Calculated properties

- Zr₃MnO in Pm3̄m: BEEF-vdW V/N 18 Å^3/atom
- Ge2BiSbTe5 in R3m: optB86b-vdW V/N 31 Å^3/atom
- MgCd₂Zn₂O₅ in R3m, -1% biaxial strain in the (10-10) plane: HSE06 (remark: without LO-TO splitting) highest optical phonon frequency at Γ 642 cm⁻¹
- Ir4PdAuZn6 in I4/mmm, -1% uniaxial strain along [001]: PBEsol (remark: without LO-TO splitting) highest optical phonon frequency at Γ 240 cm⁻¹
- Ba₃GaO in Pm3̄m: HSE06 Poisson's ratio (Voigt–Reuss–Hill average) 0.305, speed of sound (longitudinal, polycrystalline) 3.256 km/s, isotropic aggregate V_S 1.725 km/s, Debye temperature (elastic) 180.4 K
- Mo₃Pb in Pm3̄n: LDA formation energy 0.4 eV per atom
- Cu2Tl2STe3 in C2: HSE06 formation energy -0.2 eV per atom
- Y₂VAu₃ in R3̄m: HSE06 net magnetic moment μ 0.7 μ_B/atom
- Fr₂AsOCl₄F in I4mm, -1.6% uniaxial strain along [001]: r2SCAN+SOC V/N 30 Å^3/atom
- LaAuTe₂ in Pnnm: GW (G0W0 from r2SCAN) calculated bandgap energy 2.0 eV
- Ba₃La in P4/mmm: LDA (remark: doubtful) DOS near E_F (about ±0.2 eV) 1.161 states/eV per atom
- Mg2Zn3STe4 in R3m: LDA calculated bandgap energy 0.7 eV